Calculated properties

crystal & symmetry & case & method & remark & result \\
\hline
BN (boron nitride) & Fmm2 & strained +3.6% in shear between [001] and [010] & DFT-LDA & - & minimum optical phonon frequency ω$_{min}$ at the Γ point (imaginary modes negative) 730.4 cm⁻¹ \\
ordered Cd$_{0.2}$Zn$_{0.8}$Te & P3m1 & - & GGA-PBEsol & without LO-TO splitting & top zone-centre optical mode 200 cm⁻¹ \\
Cs$_2$HgI & Cmcm & - & HISS & - & volume per atom 58.3 Å³ per atom \\
GaAl$_3$P$_3$Sb & Cm & -3% strain applied along the [010] axis & r2SCAN-L & - & volume per atom 22.0 Å³ per atom \\
ordered CdS$_{0.5}$Se$_{0.5}$ & P$\bar{4}$m2 & - & DD-r2SCANH & - & computed E$_{gap}$ 1.94 eV \\
Mg$_4$Bi$_2$O & I4/mmm & - & GGA-PBEsol & - & minimum optical phonon frequency ω$_{min}$ at the Γ point (imaginary modes negative) 60.36 cm⁻¹ \\
NaBC & P6$_3$/mmc & - & r²SCAN & - & volume per atom 9.5 Å³ per atom \\
Be$_2$SbN$_3$ & Cmc2$_1$ & at a pressure of 10 GPa & r2SCAN+D3(BJ) & - & static ε$_r$ 10.7 \\
NiAs-type baria & - & biaxially strained by -1% in the (11$\bar{2}$0) plane & r²SCAN & - & minimum optical phonon frequency ω$_{min}$ at the Γ point (imaginary modes negative) 81.49 cm⁻¹ \\
Ag$_2$InO$_4$ & I4$_1$/a & - & HSE & - & computed E$_{gap}$ 0.00 eV \\
Ba$_2$SnS$_4$ & Ama2 & - & GGA-PBEsol & - & static ε$_r$ 11.5 \\
TiV$_2$RuN$_4$ & P$\bar{3}$m1 & - & r2SCAN+SOC & - & volume per atom 9.1 Å³ per atom \\
Li$_2$LaAlO$_4$ & I$\bar{4}$2m & biaxially strained by +2.4% in the (110) plane & DFT-LDA & - & volume per atom 11.1 Å³ per atom \\
HfTiGe & Ima2 & - & HSE & - & bulk modulus B$_0$ 142 GPa \\
HfLi & P4/nmm & - & GGA-PBEsol & - & mean density of states in a window of roughly ±0.2 eV centred on E$_F$ 0.602 states/eV per atom; Drude plasma energy ħω_p averaged over directions 3.623 eV; basal-plane Drude plasma energy ħω_p 3.758 eV; Drude plasma frequency for light polarized along c 3.334 eV; direction-averaged resistivity scaling figure of merit (ρ$_{0λ}$) 17.37 10⁻¹⁶ Ω m²; in-plane ρλ product 16.83 10⁻¹⁶ Ω m² \\
TiNi4Pt & F-43m & - & GGA-PBEsol & - & ΔH$_f$ -0.42 eV/atom \\
orthorhombic silicon(IV) sulfide & - & - & CAM-B3LYP & - & computed E$_{gap}$ 6.83 eV \\
perovskite KZnF3 & Pm-3m & at 15 GPa & HISS & - & computed E$_{gap}$ 7.92 eV \\
CsBrF$_2$ & Pnnm & - & r2SCAN+D3(BJ)-ATM & - & hole effective mass (harmonic mean over directions) 2.996 mₑ; highest Γ-point phonon frequency of the simulation cell 449.9 cm⁻¹ \\
Nb$_6$CN$_5$ & Amm2 & - & GGA-PBEsol & - & ΔH$_f$ -1.17 eV/atom \\
FeRhCoSi & F-43m & +2% uniaxial strain along [001] & r²SCAN & - & volume per atom 12.2 Å³ per atom \\
ordered GaP$_{0.75}$As$_{0.25}$ & P$\bar{4}$3m & - & r²SCAN & - & theoretical density 4.452 g/cm^3; average nearest-neighbor distance 2.376 Å; lattice parameter along the a axis 5.503 Å; mean bond length between the As site and its 4 nearest neighbours 2.424 Å \\
Pb2HgS2Se & P-3m1 & - & OFR2 & - & volume per atom 24.8 Å³ per atom \\
MoCuAl$_4$ & R$\bar{3}$m & - & GGA-PBEsol & - & bulk modulus B$_0$ 109 GPa \\
Zn2Al & C2/m & - & PET-OMAD-S (machine-learned potential) & doubtful: it relaxed to a cell whose proportions differ from the given one's by over 8% & minimum optical phonon frequency ω$_{min}$ at the Γ point (imaginary modes negative) 62.80 cm⁻¹ \\
MgHfGa$_6$ & P4/mmm & - & MACE-MPA-0 (machine-learned potential) & - & minimum optical phonon frequency ω$_{min}$ at the Γ point (imaginary modes negative) 62.55 cm⁻¹ \\
tetragonal rutile tin(IV) oxide & - & - & PET-OMat-S (machine-learned potential) & - & minimum optical phonon frequency ω$_{min}$ at the Γ point (imaginary modes negative) -56.72 cm⁻¹ \\
AcLuSe$_3$ & Cmcm & - & HSE & - & computed E$_{gap}$ 1.37 eV \\
ordered AlAs$_{0.5}$Sb$_{0.5}$ & P4/nmm & - & HSE & doubtful: it includes the strain energy of another functional's geometry & ΔH$_f$ 0.01 eV/atom \\
LuBi$_2$O$_4$Cl & P4/mmm & - & PET-OMat-S (machine-learned potential) & without LO-TO splitting & top zone-centre optical mode 537 cm⁻¹ \\
ReTiMo2Te8 & Pmm2 & - & HSE & doubtful: it includes the strain energy of another functional's geometry & ΔH$_f$ -0.29 eV/atom \\
LaY$_3$Ni$_4$ & Cm & - & MACE-MPA-0 (machine-learned potential) & - & aggregate shear-wave velocity V$_S$ 1.887 km s⁻¹; elastic-constant Debye temperature T$_D$ 229.4 K \\